Simulation summary

With r2SCAN, we obtain for eta-Ti₃NiAl₂N a color coordinate L* of 74, a CIELAB a* of 5, a colour coordinate b* of 2 and a CIELAB chroma of 5.